DFT results

compound & system & functional & remark & result \\
\hline
reconstructed hydroxylated hexagonal La₂O₃(0001) with OH groups after adsorption of 5.0 HCl/nm² & 1.20 nm² slab cell & r²SCAN+rVV10 & a rebuilt layer, which a real surface needn't reach; from a provisional projection & average ICOHP per intact La–O backbond prior to modification, for raised surface La coordinated to 1 added Cl -2.87 eV; bond-averaged ICOHP after modification between a lifted surface La bound to 1 added Cl and the O neighbours to which it is still back-bonded -3.20 eV \\
initially bare tetragonal SrTiO3(001), SrO-ended, after adsorbing 0.8 HF per nm² & 1.21 nm² cell & r²SCAN+rVV10 & from a provisional projection & pre-modification mean ICOHP of the back bonds to O that survive, at surface Sr that becomes bonded to 1 added F -0.64 eV; ICOHP_avg,after of retained Sr–O back bonds for surface Sr coordinated by 1 added F -0.53 eV \\